Computed values

crystal  symmetry  case  method  remark  result
In4TeSe2S  Cm  -4.5% (100) biaxial strain  DFT-LDA  -  V/N 27.0 Å3/atom
Tl2Ga2Se3Te  R3m  +1.6% (0001) biaxial strain  r2SCAN+D3(BJ)  -  strain energy per atom 3.656 meV atom⁻¹; average of the two in-plane principal stresses (tension taken as positive) 1.226 GPa
Mg3Nb2O8  C2/m  -  HISS  -  bulk modulus B 121 GPa
AlB2N3  Imm2  under 5 GPa pressure  SG4  -  V/N 7.1 Å3/atom
LaZrNi2  Amm2  -  HSE06 hybrid DFT  -  V/N 19.3 Å3/atom
Rb2LaBiS4  P2/m  -  DFT-LDA  -  directionally averaged hole effective mass (harmonic mean) 0.676 m0
MgYInCu  F-43m  -  HSE03  -  calculated band gap 0.00 eV
NaAgSe  F-43m  -  PET-OMAD-S+D3(BJ) (machine-learned potential)  -  V/N 21.0 Å3/atom
Mn3Ga2Al  Cmmm  strained +1.5% in shear between [010] and [001]  r2SCAN+rVV10  -  net spin moment 1.38 μB/atom
CaGeO3 (calcium metagermanate)  R-3  -  r2SCAN meta-GGA  without LO-TO splitting  ω_max(Γ) 708 cm⁻¹
In3BAs3Sb  Pm  -  SOGGA  -  G_VRH 22.02 GPa; VRH Young's modulus 58.76 GPa; ν_H 0.334; empirical-model Hv 3.325 GPa; longitudinal wave velocity of the polycrystalline aggregate 3.917 km/s; polycrystalline transverse sound velocity 1.954 km/s
Hf2AlB6  P6/mmm  -  HSE06 hybrid DFT  -  formation energy from the elements -0.67 eV/atom
SrLuAuS3  Cmcm  -  DFT (PBEsol)  -  average high-frequency dielectric constant 7.576; directionally averaged long-wavelength refractive index 2.752
3R-molybdenum disulfide  -  uniaxial [11-20] strain of +3%  HSE06+D3(BJ)  -  calculated lowest direct band-gap energy E_dir 2.035 eV
Cd5S3Te2  I-4m2  -  MACE-MPA-0 (machine-learned potential)  without LO-TO splitting  ω_max(Γ) 253 cm⁻¹
CaMg2P2O8  P-3  -  DFT (PBEsol)  -  calculated band gap 4.96 eV
La5YAu4Ga2  I4mm  -  PET-OMat-S (machine-learned potential)  -  bulk modulus B 62 GPa
LaSc2Zn  P4/mmm  -  MS-PBEl  -  formation energy from the elements -0.16 eV/atom
Ag2Al2Se2TeS  P1  under 6 GPa pressure  MACE-MPA-0 (machine-learned potential)  -  V/N 22.9 Å3/atom
LuAg2GaS4  I-4  -  MS-B86bl  -  V/N 24.1 Å3/atom
Ti6ZnGa  Pm-3  -  SCAN  -  V/N 15.8 Å3/atom
NbCo  Pmma  -  r2SCAN meta-GGA  -  V/N 13.9 Å3/atom
YPd2Ge2  I4/mmm  -0.5% uniaxial strain along [100]  TPSS  -  mean density of states in a window of roughly ±0.2 eV centred on E_F 0.519 states/eV per atom
RhPt5  C2/m  uniaxial [100] strain of +1.2%  optPBE-vdW  -  calculated band gap 0.00 eV
V2Al  Cmcm  -  DFT (PBEsol)  without LO-TO splitting  ω_max(Γ) 390 cm⁻¹
ScCoC2  Amm2  -  r2SCAN meta-GGA  -  formation energy from the elements -0.43 eV/atom
Ta4NbMo7  I4/mmm  -  DFT (PBEsol)  -  V/N 16.1 Å3/atom
NaK2TlBr4  Cmmm  -  DFT (PBEsol)  -  directionally averaged hole effective mass (harmonic mean) 1.997 m0; G_VRH 8.46 GPa; VRH Young's modulus 21.92 GPa; largest normal-mode wavenumber at the simulation cell's Brillouin-zone center 148.4 cm⁻¹; formation energy referenced to the Cmmm phases of NaTl3Br4 and NaK3Br4 -3.522 meV atom⁻¹; ν_H 0.295
Zr3Sc3Ru2Pd4  I4/mmm  -0.8% (110) biaxial strain  r2SCAN meta-GGA  -  a-axis lattice constant 4.602 angstrom; cell length c 19.94 angstrom; mass per unit volume 8.152 g/cc; average nearest-neighbor distance 2.821 angstrom; shortest bond length from Sc to its first coordination sphere 2.808 angstrom; longest Sc–X distance (X = first-shell neighbor) 3.375 angstrom
ZrRhAuZn  I-4m2  -  SCAN  doubtful: the average over energy may be far from the value at the Fermi level itself, and can even change the other way  mean density of states in a window of roughly ±0.2 eV centred on E_F 0.277 states/eV per atom
zinc-blende Si0.5Ge0.5  -  +3.6% [001] uniaxial strain, lateral dimensions fixed  Tersoff (force field)  -  strain energy per atom 11.82 meV atom⁻¹; σ (uniaxial, tension positive) 4.852 GPa
Mn5Pd  P4/mmm  -  DFT (PBEsol)  doubtful  V/N 11.5 Å3/atom